Crystal & Case & Functional & Remark & Total integrated IR intensity of their stretching bands before the step (out-of-plane polarization) [km/mol] \\
\hline
surface-hydroxylated α-Al₂O₃(0001) with bridge-bonded OH at an areal density of 15.3 nm⁻² & those unreacted O-H bonds that were held in place (16 per cell) around the step O-H* + Si(nPr)Cl3 → O-Si(nPr)Cl2* + HCl, 1.4 nm² cell & finite-field PBEsol & not checked against measurements; each bond is taken as a local mode & 85 \\